Computed values

formula & case & theory & remark & result \\
\hline
amorphous HfO2 with 6.7 OH/nm² & tetrakis(dimethylamido)hafnium adsorbed on a full inhibitor layer of butanoic acid (bound by nPrCOOH + OH* → C4H7O2* + H2O; 5.0 per nm²), less one molecule per cell,, 1.19 nm² supercell & transition-state theory on HSE06-D3(BJ)//r²SCAN+rVV10 & not checked against measurements; one patch of a glass that a learned potential made; with estimated vibrations & Arrhenius activation energy of molecular desorption at 250 °C 0.78 eV; decadic logarithm of the molecular desorption rate constant in s⁻¹ at 150 °C 9.8; decadic logarithm of the molecular desorption rate constant in s⁻¹ at 250 °C 11.6; decadic logarithm of the molecular desorption rate constant in s⁻¹ at 350 °C 12.8 \\
bare TiN(100) & hydridodimethylaluminium adsorbed on a full inhibitor layer of butanethiol (bound by BuSH → C4H9S* + ½ H2; 5.6 per nm²), 1.78 nm² cell & optB88-vdW//r²SCAN+rVV10 & not checked against measurements; its electronic state is in doubt; the reference layer relaxed to a lower form & energy change on adsorption of the intact molecule (negative if bound) -0.44 eV \\
amorphous Al2O3 with 7.2 OH per nm² & reaction O-H* + WOCl4 → O-WOCl3* + HCl at a full inhibitor layer of (dimethylamino)trimethylsilane (bound by SiMe3(NMe2) + H* → SiC3H9* + C2H7N; 2.7 per nm²), 1.11 nm² cell, gas at 10 Pa & transition-state theory on r²SCAN+rVV10 & not checked against measurements; one patch of a glass that a learned potential made; the slab has a lower form; with estimated vibrations & Arrhenius activation energy of the reaction from the adsorbed state at 400 °C 1.21 eV; log10 A (s⁻¹), reaction from the adsorbed state, 400 °C 11.9; log10[k(400 °C)/s⁻¹] for the adsorbed precursor state reacting 2.9; log10 of the backward rate constant (s⁻¹) at 400 °C 9.9; log10 γ (γ = reaction probability per collision) at 400 °C -9.6 \\
amorphous SiO2 with 4.1 OH/nm² & reaction [C4H12NSi]* + CoCp(CO)2 → [C4H12NSi]Co(C5H5)(CO)* + CO (CoCp(CO)2 = dicarbonyl(cyclopentadienyl)cobalt) at a full inhibitor layer of bis(dimethylamino)dimethylsilane (bound by SiMe2(NMe2)2 + H* → SiC4H12N* + C2H7N; 2.1 per nm²), 1.45 nm² supercell & r²SCAN+rVV10 & one patch of a glass that a learned potential made; the slab has a lower form & interatomic distance between the reacting cobalt and nitrogen atoms at the transition state 2.12 Å; interatomic distance between the reacting cobalt and carbon atoms at the transition state 2.31 Å \\
clean W(110) & H2 adsorbed on a full inhibitor layer of diethyl sulfide (bound by Et2S → C2H5S* + C2H5*; 2.7 per nm²), at a gas pressure of 10 Pa, in a 1.48 nm² simulation cell & transition-state theory on r²SCAN+rVV10 & this method missed its lab check on layers' densities and losses; the reference surface relaxed to a lower form & log10 of the equilibrium fractional coverage by the intact molecule at 250 °C, ignoring reactions -6.2 \\
clean Cu(110) & MoCl5 adsorbed on a full inhibitor layer of (dimethylamino)trimethylsilane (bound by SiMe3(NMe2) → SiC5H14N* + ½ H2; 1.9 per nm²), less one molecule per cell,, at a gas pressure of 10 Pa, in a 1.08 nm² simulation cell & transition-state theory on r²SCAN+rVV10 & not checked against measurements; the inhibitors move aside, over an unknown barrier; with estimated vibrations & log10 of the equilibrium fractional coverage by the intact molecule at 400 °C, ignoring reactions 0.0 \\
hydroxylated m-ZrO2(-111) slab carrying 4.5 bridging OH per nm² & MoCl5 adsorbed on a full inhibitor layer of trimethoxy(propyl)silane (bound by Si(nPr)(OMe)3 + H* → SiC5H13O2* + CH4O; 2.3 per nm²), less one molecule per cell,, at a gas pressure of 10 Pa, in a 1.33 nm² simulation cell & transition-state theory on HSE06-D3(BJ)//r²SCAN+rVV10 & not checked against measurements; with estimated vibrations & log10 of the equilibrium fractional coverage by the intact molecule at 400 °C, ignoring reactions -0.6 \\
amorphous WO3 with 4.1 OH per nm² (a model of tungsten's native oxide), carrying the product of Mo(PhEt)2 → Mo(PhEt)* + PhEt & H2 adsorbed, 1.46 nm² supercell & transition-state theory on rev-vdW-DF2//r²SCAN+rVV10 & not checked against measurements; one patch of a glass that a learned potential made; the precursor's own reaction is doubtful & Arrhenius activation energy of molecular desorption at 250 °C 0.01 eV; decadic logarithm of the molecular desorption rate constant in s⁻¹ at 250 °C 13.0; decadic logarithm of the molecular desorption rate constant in s⁻¹ at 350 °C 13.0; decadic logarithm of the molecular desorption rate constant in s⁻¹ at 450 °C 13.0 \\
clean Ru(0001) & tetrakis(dimethylamido)hafnium adsorbed on a full inhibitor layer of diethyl disulfide (bound by Et2S2 → 2 C2H5S*; 2.5 per nm²), at a gas pressure of 10 Pa, in a 1.57 nm² simulation cell & transition-state theory on r²SCAN+rVV10 & not checked against measurements; with estimated vibrations & log10 of the equilibrium fractional coverage by the intact molecule at 250 °C, ignoring reactions -9.5 \\
clean Pt(111) & reaction Ru(EtCp)(NC4H4) → Ru(NC4H4)* + EtCp* (Ru(EtCp)(NC4H4) = (ethylcyclopentadienyl)(pyrrolyl)ruthenium), 1.07 nm² supercell & optB88-vdW//r²SCAN+rVV10 & r2SCAN+rVV10 missed its lab check on barriers; crowded by its periodic images; its electronic state is in doubt & E_TS − E(separated reactants) -1.14 eV; maximum barrier from a local minimum on the reaction path 0.84 eV \\
bare NiSi(010), in the setting Pnma, whose b is the shortest axis & reaction Hf(NMe2)4 → Hf(NMe2)3* + NMe2* (Hf(NMe2)4 = tetrakis(dimethylamido)hafnium) at a full inhibitor layer of aniline (bound by aniline → C6H6N* + H*; 2.7 per nm²), less one molecule per cell,, 1.13 nm² cell, gas at 10 Pa & transition-state theory on rev-vdW-DF2//r²SCAN+rVV10 & not checked against measurements; an unconfirmed saddle; the product can fall back, so it assumes a further step that takes 1 s; the slab has a lower form; with estimated vibrations & log10 of the net rate per site in s⁻¹ at 150 °C, for this reaction in the absence of competing ones -10.7; log10 of the net rate per site in s⁻¹ at 250 °C, for this reaction in the absence of competing ones -12.6; log10 of the net rate per site in s⁻¹ at 350 °C, for this reaction in the absence of competing ones -13.9 \\